{"compound": "(10-10) SrNaAs surface", "space_group": "P-62m", "system": "20.2 Å film", "method": "MACE-MPA-0 (machine-learned potential)", "E_surf [J/m²]": 0.65}
{"compound": "(10-10) HfN surface", "space_group": "P63/mmc", "system": "10.9 Å film", "method": "AM05", "remark": "doubtful: it includes the strain energy of another functional's geometry", "E_surf [J/m²]": 2.51}
{"compound": "(100) RuSeTe surface", "space_group": "Pmn21", "system": "7.9 Å film", "method": "optB86b-vdW", "remark": "doubtful: it includes the strain energy of another functional's geometry", "E_surf [J/m²]": 1.35}
{"compound": "BaNi2As2", "space_group": "C2/m", "system": "(001) surface, 11.7 Å film", "method": "DFT (PBEsol)", "E_surf [J/m²]": 0.75}
{"compound": "WMoSi4", "space_group": "C2/m", "system": "(100) surface, 15.6 Å film", "method": "DFT-LDA", "E_surf [J/m²]": 2.76}
{"compound": "(110) B1 PbSe surface", "system": "6.6 Å film", "method": "rVV10", "remark": "doubtful: it includes the strain energy of another functional's geometry", "E_surf [J/m²]": 0.71}
{"compound": "(110) AlN surface", "space_group": "F-43m", "system": "10.8 Å film", "method": "DFT (PBEsol)", "E_surf [J/m²]": 2.43}
{"compound": "(100) Zn5S3Te2 surface", "space_group": "C2", "system": "17.8 Å film", "method": "SevenNet-0 (machine-learned potential)", "E_surf [J/m²]": 0.52}
{"compound": "(110) AlFe surface", "space_group": "Pm-3m", "system": "8.2 Å film", "method": "DFT (PBE)", "E_surf [J/m²]": 1.89}
{"compound": "(0001) trigonal Te surface", "space_group": "P3121", "system": "6.0 Å film", "method": "rSCAN", "remark": "doubtful: it includes the strain energy of another functional's geometry", "E_surf [J/m²]": 0.23}
{"compound": "(11-20) GaBP2 surface", "space_group": "R3m", "system": "3.5 Å film", "method": "DFT (PBEsol)", "E_surf [J/m²]": 0.61}
{"compound": "Ga2NP", "space_group": "P3m1", "system": "(11-20) surface, 3.5 Å film", "method": "PET-OMAD-S (machine-learned potential)", "E_surf [J/m²]": 0.41}
{"compound": "(110) TiN surface", "system": "10.5 Å film", "method": "DFT (PBE)", "E_surf [J/m²]": 2.67}
{"compound": "Ba2PtH6", "space_group": "Cmce", "system": "(110) surface, 8.2 Å film", "method": "PET-MAD-S 1.6 (machine-learned potential)", "E_surf [J/m²]": 0.58}
{"compound": "(11-20) CuPt-ordered GaInAs2 surface", "system": "8.3 Å film", "method": "PET-OMat-S+D3(BJ) (machine-learned potential)", "E_surf [J/m²]": 0.67}
{"compound": "(11-20) PbMg surface", "space_group": "R-3m", "system": "8.9 Å film", "method": "r2SCAN meta-GGA", "E_surf [J/m²]": 0.55}
{"compound": "(100) Cd2SeS surface", "space_group": "Pmn21", "system": "8.6 Å film", "method": "r2SCAN meta-GGA", "E_surf [J/m²]": 0.39}
{"compound": "BeCdZnSe3", "space_group": "P3m1", "system": "(11-20) surface, 4.0 Å film", "method": "r2SCAN meta-GGA", "E_surf [J/m²]": 0.24}
{"compound": "(100) GaIn2P2As surface", "space_group": "Imm2", "system": "8.2 Å film", "method": "DFT (PBEsol)", "E_surf [J/m²]": 0.64}
{"compound": "monoclinic ZrO2", "space_group": "P21/c", "system": "(001) surface, 5.2 Å film", "method": "SevenNet-l3i5 (machine-learned potential)", "E_surf [J/m²]": 1.00, "measured": "ZrO2 (monoclinic, P21/c): mean surface energy = 3.4 J/m² (surface enthalpy, anhydrous surface, averaged over facets, calorimetry on nanoparticles)"}
{"compound": "(10-10) NiCo surface", "space_group": "R-3m", "system": "4.9 Å film", "method": "MEAM (force field)", "E_surf [J/m²]": 1.96}
{"compound": "(110) B2 CuY surface", "system": "9.8 Å film", "method": "DFT (PBE)", "E_surf [J/m²]": 1.05}
{"compound": "thortveitite-type Mg2As2O7", "space_group": "C2/m", "system": "(110) surface, 15.3 Å film", "method": "DFT (PBEsol)", "E_surf [J/m²]": 0.60}
{"compound": "demicheleite-(I) (BiSI)", "system": "(010) face, 6.2 Å film", "method": "PW91", "remark": "doubtful: it includes the strain energy of another functional's geometry", "E_surf [J/m²]": 0.34}
{"compound": "bridgmanite (MgSiO3)", "system": "(001) face, 7.1 Å film", "method": "DFT (PBEsol)", "remark": "doubtful: it includes the strain energy of another functional's geometry", "E_surf [J/m²]": 1.66}
{"compound": "(110) CrMnGe2 surface", "space_group": "Fm-3m", "system": "8.2 Å film", "method": "DFT (PBE)", "remark": "doubtful: it includes the strain energy of another functional's geometry", "E_surf [J/m²]": 0.46}
{"compound": "(11-20) InGaAsSb surface", "space_group": "P3m1", "system": "6.6 Å film", "method": "DFT (PBEsol)", "remark": "doubtful: it includes the strain energy of another functional's geometry", "E_surf [J/m²]": 0.52}
{"compound": "wurtzite ZnO", "space_group": "P63mc", "system": "(10-10) surface, 11.4 Å film", "method": "DFT-LDA", "remark": "doubtful: it includes the strain energy of another functional's geometry", "E_surf [J/m²]": 1.03}
{"compound": "Co2CuAl", "space_group": "C2/c", "system": "(001) surface, 8.3 Å film", "method": "MACE-MPA-0 (machine-learned potential)", "E_surf [J/m²]": 1.53}
{"compound": "(111) L12 Co3Ta surface", "system": "6.2 Å film", "method": "EAM (force field)", "E_surf [J/m²]": 2.08}
{"compound": "HfTiNbN3", "space_group": "Imm2", "system": "(010) surface, 6.5 Å film", "method": "vdW-DF", "remark": "doubtful: it includes the strain energy of another functional's geometry", "E_surf [J/m²]": 1.34}
{"compound": "Li2CaSiO4", "space_group": "I-42m", "system": "(100) surface, 5.0 Å film", "method": "DFT (PBEsol)", "E_surf [J/m²]": 1.00}